Simulation summary

Crystal  Space group  Theory  Result
ZnAlBS4  I-4  DFT (r2SCAN)  splitting between the lowest and next conduction bands at the conduction band minimum 0.30 eV; minimum energy spacing between the highest and second-highest valence bands near the band edge 0.22 eV; hole effective mass in the lightest direction 1.34 mₑ; effective hole mass m$_h$* along the direction of largest mass 1.96 mₑ; absolute VBM offset between spin channels 0.00 eV; splitting between the top two valence bands at the VBM 0.87 eV
ordered In$_{1.5}$Ga$_{0.5}$O$_3$  R$\bar{3}$  DFT (r2SCAN)  average sound velocity v$_m$ 3.57 km/s; maximum speed of sound in any direction 6.70 km/s; min. single-crystal sound speed (all directions) 2.79 km/s; characteristic acoustic impedance of the polycrystalline material 43.5 MRayl; Cahill's glass limit of the phonon thermal conductivity at 300 K 1.12 W/m·K
La1 Mg2 Pd1  Cmcm  DFT (r2SCAN)  energy cost of the most favourable interchange of two atoms of different species 1.44 eV
As2 Ge2 Se5  P$\bar{3}$m1  HSE06+D3  calculated band gap 0.63 eV
Fe7Ti3O15  P-1  r2SCAN+U  modulus of rigidity 73 GPa; Young's modulus 195 GPa
Ba1 O5 Y2 Zn1(011) slab  Pnma  DFT (r2SCAN)  γ$_{surf}$ 1.07 J m⁻²
Ac2 I2 Sn1  R$\bar{3}$m  the study of doping limits (r2SCAN+rVV10, against HSE06's band edges)  n-type Fermi-level pinning position below the conduction band edge -1.46 eV; Fermi-level limit for hole doping, measured upward from the top of the valence band 0.17 eV; larger of the n-type and p-type doping limits 0.17 eV
Be1 Se4 Zn3(210) slab  P$\bar{4}$3m  DFT (r2SCAN)  γ$_{surf}$ 0.58 J m⁻²